Formula & System & Method & Remark & Quadrupole coupling C_Q of ²H [MHz] & Field-gradient asymmetry η \\
\hline
amorphous In-Ga-Zn oxide (In:Ga:Zn = 1:3:6) & H atom (neighbours In at 1.82 Å (which has 5 O), Zn at 1.90 Å (4 O); nearest O at 2.47 and 2.59 Å) at interstitial H (charge -1; as H on metal; nearest metals In at 1.8 Å, Zn at 1.9 Å, Zn at 2.5 Å, Zn at 3.0 Å and Zn at 3.0 Å) & r2SCAN meta-GGA & such values missed their lab check, which had only other elements; a learned potential made the glass; usually not the lowest form at this charge & 0.052 & 0.13 \\
a-InZnO (In:Zn = 1:2) & H atom (of a hydroxyl; nearest O at 0.974 and 2.08 Å; its O has Zn at 2.07 Å (which has 4 O), In at 2.17 Å (5 O), Zn at 2.21 Å (4 O)) at an O vacancy holding two H (charge +2; as one H on metal and a hydroxyl; the missing O was bonded to 2 In and 2 Zn; nearest metals In at 2.1 Å, Zn at 2.1 Å, Zn at 2.4 Å, In at 2.8 Å and Zn at 3.0 Å) & HSE06 on r2SCAN geometries & such values missed their lab check, which had only other elements; a learned potential made the glass & 0.271 & 0.03 \\
amorphous Ga-Zn oxide (Ga:Zn = 1:1) & H atom (neighbours Zn at 1.65 Å (which has 3 O), Zn at 1.70 Å (3 O); nearest O at 2.54 and 2.60 Å) at an O vacancy with one H 2.8 Å away (charge -1; as H on metal; the missing O was bonded to 2 Ga and 1 Zn; the metals nearest to the vacant site are Ga at 1.5 Å, Zn at 1.9 Å, Ga at 2.1 Å, Zn at 3.3 Å and Ga at 3.4 Å) & HSE06 on r2SCAN geometries & such values missed their lab check, which had only other elements; a learned potential made the glass; metals trap two of the electrons & 0.069 & 0.31 \\
amorphous 1:4:1 indium-gallium-zinc oxide & H atom (neighbours Ga at 1.62 Å (which has 3 O), Zn at 1.76 Å (4 O); nearest O at 2.64 and 2.64 Å) at an O vacancy holding one H (charge +1; as H on metal; the missing O was bonded to 1 In, 2 Ga and 1 Zn; nearest metals Ga at 1.8 Å, Zn at 2.1 Å, Ga at 2.3 Å, In at 2.4 Å and Ga at 3.5 Å) & LAK on r2SCAN geometries & such values missed their lab check, which had only other elements; a learned potential made the glass & 0.078 & 0.28 \\
amorphous Ga-Zn oxide (Ga:Zn = 1:5) & H atom (neighbours Zn at 1.62 Å (which has 3 O), Zn at 1.80 Å (4 O); nearest O at 2.51 and 2.73 Å) at interstitial H (charge -1; as H on metal; nearest metals Zn at 1.6 Å, Zn at 1.8 Å, Zn at 3.0 Å, Zn at 3.0 Å and Zn at 3.2 Å) & HSE06 on r2SCAN geometries & such values missed their lab check, which had only other elements; a learned potential made the glass; usually not the lowest form at this charge & 0.063 & 0.34 \\
amorphous In-Ga-Zn oxide (In:Ga:Zn = 2:3:1) & H atom (neighbours In at 1.72 Å (which has 5 O); nearest O at 2.59 and 2.60 Å) at interstitial H (charge -1; as H on metal; nearest metals In at 1.7 Å, In at 3.0 Å, Ga at 3.1 Å, Ga at 3.3 Å and Ga at 3.6 Å) & r2SCAN meta-GGA & such values missed their lab check, which had only other elements; a learned potential made the glass; usually not the lowest form at this charge & 0.060 & 0.08 \\
amorphous In-Zn oxide (In:Zn = 1:5) & H atom (of a hydroxyl; nearest O at 1.026 and 1.50 Å; its O has Zn at 1.96 Å (which has 3 O), Zn at 2.02 Å (4 O), Zn at 2.04 Å (4 O)) at an O vacancy holding two H (charge +2; as one H on metal and a hydroxyl; the missing O was bonded to 4 Zn; nearest metals Zn at 1.7 Å, Zn at 2.0 Å, Zn at 2.2 Å, Zn at 2.6 Å and In at 3.1 Å) & r2SCAN meta-GGA & such values missed their lab check, which had only other elements; a learned potential made the glass; includes a lasting rearrangement of the glass & 0.139 & 0.09 \\
a-GaZnO (Ga:Zn = 5:1) & H atom (neighbours Ga at 1.60 Å (which has 4 O); nearest O at 2.42 and 2.57 Å; H at 1.53 Å) at two interstitial H from a split H2 (charge 0; as one H on metal and a hydroxyl; the metals nearest to either H are Ga at 1.6 Å, Ga at 2.4 Å, Ga at 2.5 Å, Zn at 2.8 Å and Ga at 3.0 Å) & r2SCAN meta-GGA & such values missed their lab check, which had only other elements; a learned potential made the glass & 0.066 & 0.14 \\
amorphous 5:1:3 indium-gallium-zinc oxide & H atom (neighbours Zn at 1.66 Å (which has 3 O), Zn at 1.77 Å (4 O); nearest O at 2.76 and 2.82 Å) at an O vacancy holding one H (charge -1; as H on metal; the missing O was bonded to 2 In and 2 Zn; nearest metals Zn at 1.7 Å, Zn at 2.0 Å, In at 2.3 Å, In at 2.4 Å and Ga at 3.5 Å) & LAK on r2SCAN geometries & such values missed their lab check, which had only other elements; a learned potential made the glass; it may ionize in a larger cell; metals trap two of the electrons, and in HSE06 such forms are almost never as stable as charge +1 & 0.061 & 0.34 \\
a-InZnO (In:Zn = 1:1) & H atom (of a hydroxyl; nearest O at 0.975 and 2.12 Å; its O has In at 2.13 Å (which has 6 O), In at 2.24 Å (6 O)) at interstitial H (charge +1; as a hydroxyl; nearest metals In at 2.6 Å, In at 2.6 Å, In at 2.8 Å, Zn at 2.9 Å and Zn at 3.1 Å) & LAK on r2SCAN geometries & such values missed their lab check, which had only other elements; a learned potential made the glass & 0.268 & 0.04 \\
a-InZnO (In:Zn = 2:1) & H atom (of a hydroxyl; nearest O at 0.989 and 1.77 Å; its O has In at 2.07 Å (which has 5 O), In at 2.15 Å (6 O)) at interstitial H (charge +1; as a hydroxyl; nearest metals Zn at 2.4 Å, In at 2.6 Å, In at 2.7 Å, In at 2.7 Å and Zn at 3.0 Å) & HSE06 on r2SCAN geometries & such values missed their lab check, which had only other elements; a learned potential made the glass; includes a lasting rearrangement of the glass & 0.218 & 0.07 \\
amorphous 10:1:1 indium-gallium-zinc oxide & H atom (neighbours In at 1.84 Å (which has 4 O), In at 2.31 Å (5 O); nearest O at 2.52 and 2.80 Å) at an O vacancy holding two H (charge 0; as two H on metals; the missing O was bonded to 2 In and 1 Ga; nearest metals In at 1.8 Å, In at 2.1 Å, Ga at 2.9 Å, In at 3.2 Å and In at 3.5 Å) & HSE06 on r2SCAN geometries & such values missed their lab check, which had only other elements; a learned potential made the glass & 0.038 & 0.43 \\
amorphous In-Ga-Zn oxide (In:Ga:Zn = 3:1:1) & H atom (neighbours In at 1.86 Å (which has 5 O), In at 1.93 Å (5 O); nearest O at 2.51 and 2.52 Å) at interstitial H (charge -1; as H on metal; nearest metals In at 1.9 Å, In at 1.9 Å, Ga at 3.2 Å, Ga at 3.3 Å and Ga at 3.3 Å) & HSE06 on r2SCAN geometries & such values missed their lab check, which had only other elements; a learned potential made the glass; usually not the lowest form at this charge & 0.047 & 0.57 \\
a-GaZnO (Ga:Zn = 2:1) & H atom (of a hydroxyl; nearest O at 0.986 and 1.74 Å; its O has Ga at 2.00 Å (which has 3 O), Zn at 2.07 Å (5 O), Zn at 2.23 Å (4 O)) at interstitial H (charge -1; as a hydroxyl; nearest metals Zn at 2.4 Å, Ga at 2.4 Å, Ga at 2.4 Å, Zn at 2.5 Å and Ga at 2.6 Å) & HSE06 on r2SCAN geometries & such values missed their lab check, which had only other elements; a learned potential made the glass; metals trap two of the electrons; includes a lasting rearrangement of the glass & 0.226 & 0.09 \\
amorphous 1:1:2 indium-gallium-zinc oxide & H atom (of a hydroxyl; nearest O at 0.988 and 1.76 Å; its O has Zn at 2.08 Å (which has 4 O), Zn at 2.11 Å (4 O), In at 2.13 Å (5 O)) at interstitial H (charge +1; as a hydroxyl; nearest metals Zn at 2.4 Å, Zn at 2.6 Å, Ga at 2.6 Å, In at 2.8 Å and Ga at 2.8 Å) & LAK on r2SCAN geometries & such values missed their lab check, which had only other elements; a learned potential made the glass & 0.222 & 0.04 \\
a-InGaO (In:Ga = 3:1) & H atom (neighbours In at 1.89 Å (which has 5 O), In at 1.97 Å (4 O); nearest O at 2.87 and 2.93 Å) at an O vacancy holding one H (charge +1; as H on metal; the missing O was bonded to 3 In and 1 Ga; nearest metals In at 2.1 Å, In at 2.1 Å, Ga at 2.4 Å, In at 2.6 Å and In at 3.6 Å) & HSE06 on r2SCAN geometries & such values missed their lab check, which had only other elements; a learned potential made the glass & 0.059 & 0.23 \\
low-density amorphous structure of InGaZnO4 at 4.75 grams per cubic centimetre & H atom (neighbours In at 1.74 Å (which has 4 O); nearest O at 2.63 and 3.11 Å; H at 1.71 Å) at two interstitial H from a split H2 (charge 0; as one H on metal and a hydroxyl; the metals nearest to either H are In at 1.7 Å, Zn at 2.4 Å, Zn at 2.4 Å, In at 2.8 Å and Zn at 3.4 Å) & LAK on r2SCAN geometries & such values missed their lab check, which had only other elements; a learned potential made the glass; the structure isn't a minimum in HSE06 & 0.061 & 0.14 \\
amorphous 3:1:2 indium-gallium-zinc oxide & H atom (of a hydroxyl; nearest O at 0.979 and 2.03 Å; its O has In at 2.25 Å (which has 5 O), In at 2.27 Å (5 O), In at 2.51 Å (7 O)) at interstitial H (charge +1; as a hydroxyl; nearest metals Zn at 2.5 Å, In at 2.5 Å, In at 2.8 Å, In at 2.9 Å and Ga at 2.9 Å) & r2SCAN meta-GGA & such values missed their lab check, which had only other elements; a learned potential made the glass & 0.259 & 0.05 \\
amorphous 2:1:2 indium-gallium-zinc oxide & H atom (of a hydroxyl; nearest O at 0.969 and 2.34 Å; its O has Zn at 1.99 Å (which has 4 O), Ga at 2.05 Å (6 O), Zn at 2.08 Å (5 O)) at interstitial H (charge +1; as a hydroxyl; nearest metals Zn at 2.3 Å, Ga at 2.5 Å, Zn at 2.5 Å, In at 2.7 Å and Ga at 2.9 Å) & r2SCAN meta-GGA & such values missed their lab check, which had only other elements; a learned potential made the glass & 0.289 & 0.07 \\
amorphous In-Ga-Zn oxide (In:Ga:Zn = 3:2:1) & H atom (neighbours Ga at 1.57 Å (which has 4 O), In at 2.27 Å (4 O); nearest O at 2.40 and 2.51 Å) at an O vacancy holding one H (charge -1; as H on metal; the missing O was bonded to 1 In, 2 Ga and 1 Zn; nearest metals Ga at 1.8 Å, Ga at 2.2 Å, In at 2.5 Å, Ga at 3.0 Å and Zn at 3.2 Å) & LAK on r2SCAN geometries & such values missed their lab check, which had only other elements; a learned potential made the glass; it may ionize in a larger cell; metals trap two of the electrons, and in HSE06 such forms are almost never as stable as charge +1; includes a lasting rearrangement of the glass & 0.071 & 0.02 \\
a-InZnO (In:Zn = 1:3) & H atom (neighbours Zn at 1.66 Å (which has 3 O), In at 2.01 Å (3 O); nearest O at 2.53 and 2.56 Å) at an O vacancy holding one H (charge -1; as H on metal; the missing O was bonded to 1 In and 3 Zn; nearest metals In at 1.5 Å, Zn at 1.8 Å, Zn at 1.9 Å, Zn at 2.2 Å and In at 3.3 Å) & HSE06 on r2SCAN geometries & such values missed their lab check, which had only other elements; a learned potential made the glass; it may ionize in a larger cell; metals trap two of the electrons, and in HSE06 such forms are almost never as stable as charge +1 & 0.055 & 0.27 \\
a-InGaO (In:Ga = 1:2) & H atom (of a hydroxyl; nearest O at 0.981 and 1.86 Å; its O has Ga at 1.81 Å (which has 4 O), Ga at 2.06 Å (4 O)) at interstitial H (charge -1; as a hydroxyl; nearest metals Ga at 2.4 Å, Ga at 2.5 Å, Ga at 2.7 Å, Ga at 2.8 Å and In at 3.2 Å) & HSE06 on r2SCAN geometries & such values missed their lab check, which had only other elements; a learned potential made the glass; it may ionize in a larger cell; metals trap two of the electrons, and in HSE06 such forms are almost never as stable as charge +1 & 0.243 & 0.09 \\
amorphous 1:3:2 indium-gallium-zinc oxide & H atom (neighbours Ga at 1.69 Å (which has 4 O), Zn at 1.85 Å (4 O), Zn at 1.87 Å (5 O); nearest O at 2.23 and 2.33 Å) at an O vacancy with one H 3.9 Å away (charge -1; as H on metal; the missing O was bonded to 1 Ga and 3 Zn; the metals nearest to the vacant site are Ga at 1.6 Å, Zn at 1.6 Å, Ga at 2.0 Å, Ga at 3.2 Å and Ga at 3.3 Å) & LAK on r2SCAN geometries & such values missed their lab check, which had only other elements; a learned potential made the glass; it may ionize in a larger cell; metals trap two of the electrons, and in HSE06 such forms are almost never as stable as charge +1 & -0.041 & 0.59 \\
amorphous 2:1:3 indium-gallium-zinc oxide & H atom (of a hydroxyl; nearest O at 0.993 and 1.76 Å; its O has In at 2.16 Å (which has 6 O), Zn at 2.21 Å (5 O), In at 2.27 Å (6 O)) at interstitial H (charge -1; as a hydroxyl; nearest metals Zn at 2.4 Å, Ga at 2.4 Å, In at 2.6 Å, In at 2.8 Å and Zn at 3.0 Å) & r2SCAN meta-GGA & such values missed their lab check, which had only other elements; a learned potential made the glass; metals trap two of the electrons, and in HSE06 such forms are almost never as stable as charge +1 & 0.210 & 0.06 \\